Calculations on Cl incorporated on the Se sublattice (site 2 of 4) in Hf$_2$ZrSnSe$_8$ in P2/m, #10 (1 of 16 replaced) with MACE-MPA-0 (machine-learned potential) (remark: doubtful: it includes the strain energy of another functional's geometry) yield a substitutional energy of -1.35 eV.
Calculations on Ag incorporated on the Cu sublattice in 2H-CuAlO$_2$ (1 of 8 replaced) with DFT (PBEsol) yield a substitutional energy of 0.56 eV.
Calculations on Au incorporated on the Pb sublattice (3-fold site) in minium (Pb$_3$O$_4$) (1 of 12 replaced) with AM05 (remark: doubtful: it includes the strain energy of another functional's geometry) yield a substitutional energy of 3.58 eV.
Calculations on Hf substituting for Nb in Nb2PdSi2 in P4/mbm (1 in 12) with DFT (PBEsol) yield a substitutional energy of -0.55 eV.
With HSE06 hybrid DFT, we obtain for Li incorporated on the Zn sublattice in pyrite-type ZnO$_2$ (1 of 16 replaced) (remark: doubtful: it includes the strain energy of another functional's geometry) a substitutional energy of 0.48 eV.
With HSE06 hybrid DFT, we obtain for Cl incorporated on the O sublattice in Y$_4$O in Pm$\bar{3}$m, #221 (1 of 8 replaced) (remark: doubtful: it includes the strain energy of another functional's geometry) a substitutional energy of 2.12 eV.
With r2SCAN+rVV10, we obtain for Au substituting for Rh in TiIr6Rh in Fm-3m (1 in 4) a substitutional energy of 1.76 eV.
Calculations on Sc incorporated on the Hf sublattice in YHfGe in P4/nmm, #129 (1 of 8 replaced) with r2SCAN meta-GGA yield a substitutional energy of -0.15 eV.
With r2SCAN meta-GGA, we obtain for N incorporated on the O sublattice (next to 4 Cu) in Ag$_2$Cu$_2$O$_3$ in Fddd, #70 (1 of 12 replaced) (remark: doubtful) a substitutional energy of 3.04 eV.
Calculations on Co incorporated on the Cu sublattice in CuAl$_7$ in P4/mmm, #123 (1 of 4 replaced) with PET-OMat-S (machine-learned potential) yield a substitutional energy of -0.62 eV.
Calculations on Li incorporated on the Mg sublattice in MgZnGaAl$_2$ in I4mm, #107 (1 of 5 replaced) with r2SCAN+SOC yield a substitutional energy of -0.40 eV.
Calculations on I incorporated on the Te sublattice (site 2 of 4) in BaCu$_6$SeTe$_6$ in P2, #3 (1 of 12 replaced) with HSE06 hybrid DFT (remark: doubtful: it includes the strain energy of another functional's geometry) yield a substitutional energy of 0.15 eV.
With PET-MAD-S 1.6+D3(BJ) (machine-learned potential), we obtain for Te incorporated on the S sublattice in SnPt$_2$SSe$_5$ in P3m1, #156 (1 of 4 replaced) a substitutional energy of 0.00 eV.
Calculations on Cd incorporated on the Ga sublattice (14-fold site) in Ru$_3$PtGa$_4$ in R$\bar{3}$m, #166 (1 of 16 replaced) with r2SCAN+SOC (remark: doubtful: it includes the strain energy of another functional's geometry) yield a substitutional energy of 1.59 eV.
Calculations on Mg incorporated on the Na sublattice (4-fold site) in Na$_{10}$SrSn$_{12}$ in I$\bar{4}$3m, #217 (1 of 20 replaced) with r2SCAN meta-GGA (remark: doubtful) yield a substitutional energy of 0.82 eV.
With HSE06 hybrid DFT, we obtain for Hf incorporated on the Mo sublattice (15-fold site) in Mo$_5$Si$_3$ in C2/c, #15 (1 of 20 replaced) a substitutional energy of -0.72 eV.
With SevenNet-0 (machine-learned potential), we obtain for Ge incorporated on the In sublattice in Mg$_2$HfIn in P4/mmm, #123 (1 of 8 replaced) a substitutional energy of -0.73 eV.
With r2SCAN meta-GGA, we obtain for As incorporated on the N sublattice in Hf$_6$InN in R$\bar{3}$, #148 (1 of 4 replaced) (remark: doubtful) a substitutional energy of 3.77 eV.
Calculations on Cl incorporated on the O sublattice in Bi$_3$Se$_3$O in P6$_3$/m, #176 (1 of 4 replaced) with SCAN+rVV10 (remark: doubtful: it includes the strain energy of another functional's geometry) yield a substitutional energy of 1.11 eV.
Calculations on Mg substituting for In (site 2 of 2) in In4AlSb5 in F222 (1 in 12) with BEEF-vdW yield a substitutional energy of 0.09 eV.
Calculations on In incorporated on the Sn sublattice (site 1 of 4) in NiAg$_{11}$Sn$_4$ in Pmm2, #25 (1 of 8 replaced) with DFT (PBEsol) yield a substitutional energy of -0.11 eV.
Calculations on Si incorporated on the Al sublattice in TaRuCoAl in F$\bar{4}$3m, #216 (1 of 8 replaced) with r2SCAN meta-GGA yield a substitutional energy of 0.37 eV.
With PET-OMAD-S (machine-learned potential), we obtain for P incorporated on the C sublattice in rock-salt NbC (1 of 27 replaced) a substitutional energy of 0.80 eV.
With PET-MAD-S 1.6 (machine-learned potential), we obtain for Mg incorporated on the Ti sublattice in TiMo$_2$Al$_8$ in Cm, #8 (1 of 5 replaced) a substitutional energy of 1.44 eV.
With DFT-LDA, we obtain for Ir incorporated on the Ge sublattice in half-Heusler TiPtGe (1 of 8 replaced) (remark: doubtful: it includes the strain energy of another functional's geometry) a substitutional energy of 3.59 eV.
Calculations on Mn substituting for Fe (site 1 of 3) in Ti4Fe3Pd in P4/mmm (1 in 12) with r2SCAN meta-GGA (remark: doubtful) yield a substitutional energy of 0.15 eV.
Calculations on In incorporated on the Si sublattice in Co$_2$ZrSi$_2$ in I4/mmm, #139 (1 of 10 replaced) with PET-MAD-S 1.6 (machine-learned potential) yield a substitutional energy of 3.10 eV.
With r2SCAN meta-GGA, we obtain for Ge incorporated on the Ga sublattice in ordered Sc$_{0.25}$Ga$_{0.25}$Al$_{0.5}$N in Cmmm, #65 (1 of 4 replaced) a substitutional energy of 2.49 eV.
With rev-vdW-DF2, we obtain for In incorporated on the Bi sublattice in Pt$_2$BiSe$_3$ in R$\bar{3}$m, #166 (1 of 4 replaced) (remark: doubtful: it includes the strain energy of another functional's geometry) a substitutional energy of -0.62 eV.
Calculations on Fe incorporated on the Co sublattice (3-fold site) in Co$_2$AgAl$_4$ in R3m, #160 (1 of 8 replaced) with DFT (PBEsol) yield a substitutional energy of 0.08 eV.
Calculations on Cd incorporated on the Al sublattice (4-fold site) in SrAg$_2$Al$_2$ in Cmme, #67 (1 of 12 replaced) with HSE06 hybrid DFT yield a substitutional energy of 0.04 eV.
With DFT (PBEsol), we obtain for P incorporated on the Si sublattice (site 9 of 10) in Sn$_3$GeSi$_{10}$ in Cm, #8 (1 of 50 replaced) a substitutional energy of 0.37 eV.